Calculated properties

| crystal | system | functional | remark | lower bound on the imaginary frequency of the transition state [cm-1] |
|---|---|---|---|---|
| OH-terminated SiO2(101) (α-cristobalite, single silanols, 4.9 OH nm⁻²) | etch step (*O)3SiCl + H2O(g) → (*O)3Si(OH) + HCl(g) (H2O replacing Cl), 1.63 nm² cell | r2SCAN+rVV10 | so low a frequency is only rough | 85 |